DFT results

crystal & system & theory & remark & E(parent bulk) − E(monoclinic P21/c bulk) [meV per cation] \\
\hline
a free-standing (110) film of 6 cation layers cut from tetragonal (P42/nmc) HfO2 & indexed on a 3.6 × 3.6 × 5.2 Å cell, 2×1 cell, bare, held to its symmetry & r2SCAN on r2SCAN+rVV10 geometries & not checked against measurements & 147.5 \\